Simulation summary

## amorphous 1:4:1 indium-gallium-zinc oxide, Ga atom (bonded to 5 O at 1.86 to 2.29 Å), defect-free, quenched sample 2
r²SCAN with semicore states results
remark: such values missed their lab check; a learned potential made the glass
gallium-71 quadrupolar coupling C_Q: -22.5 MHz

## amorphous In-Ga-Zn oxide (In:Ga:Zn = 1:2:1), Ga atom (bonded to 4 O; 3.79 Å from the defect) at interstitial H (charge -1; as H on metal; nearest metals In at 1.8 Å, In at 2.6 Å, In at 3.2 Å, In at 3.4 Å and Ga at 3.4 Å)
LAK on r²SCAN geometries results
remark: such values missed their lab check; a learned potential made the glass; usually not the lowest form at this charge; the sign means little, as η is near 1
gallium-71 quadrupolar coupling C_Q: -6.1 MHz

## amorphous InGaZnO4 of low density (5.53 g/cm³), Ga atom (bonded to 4 O; 3.66 Å from the defect) at an O vacancy (charge +2; the missing O was bonded to 2 In and 1 Ga; nearest metals In at 2.2 Å, Ga at 2.3 Å, In at 2.4 Å, In at 3.3 Å and Ga at 3.6 Å)
r2SCAN results
remark: such values missed their lab check; a learned potential made the glass
gallium-71 quadrupolar coupling C_Q: 5.1 MHz
quadrupolar asymmetry parameter ηQ: 0.52

## amorphous ternary oxide containing gallium and zinc in a mole ratio of 5 to 1, Ga atom (bonded to 5 O; 2.39 Å from the defect) at interstitial H (charge +1; as a hydroxyl; nearest metals Ga at 2.3 Å, Ga at 2.4 Å, Zn at 2.4 Å, Ga at 2.7 Å and Ga at 2.8 Å)
LAK on r²SCAN geometries results
remark: such values missed their lab check; a learned potential made the glass
gallium-71 quadrupolar coupling C_Q: -21.7 MHz